Calculated properties

[r2SCAN molecular dynamics] bare anatase TiO2(001), recoil ejection of O from the surface, kick along the outward normal to the O atom, which has 2 O-Ti bonds to the surface and lies 0.01 Å below the highest atom, 1.28 nm² cell at 0 K (remark: not checked against measurements): estimated outward kinetic energy of the ejected O atom after a recoil of 10.17 eV = 0.29 eV, estimated outward kinetic energy of the ejected O atom after a recoil of 12.44 eV = 2.93 eV
[r2SCAN molecular dynamics] initially clean asymmetric-dimer Ge(100)-p(2×2) with O added to a coverage of 1.6 × 10¹⁴ atoms/cm², recoil ejection of O from the surface, oxygen at a depth of 0.10 Å from the slab's highest atom, attached through 2 O–Ge bonds, recoiling perpendicularly outward, 0 K, 1.28 nm² cell (remark: not checked against measurements): estimated outward kinetic energy of the ejected O atom after a recoil of 7.325 eV = 0.57 eV, estimated outward kinetic energy of the ejected O atom after a recoil of 8.903 eV = 2.37 eV
[r2SCAN molecular dynamics] (111) surface of copper, initially bare, with 13.7 oxygen atoms added per square nanometer, recoil ejection of O from the surface, oxygen at the very top of the slab, attached through 3 O–Cu bonds, recoiling perpendicularly outward, 0 K, 0.66 nm² cell (remark: not checked against measurements): estimated outward kinetic energy of the ejected O atom after a recoil of 9.509 eV = 2.77 eV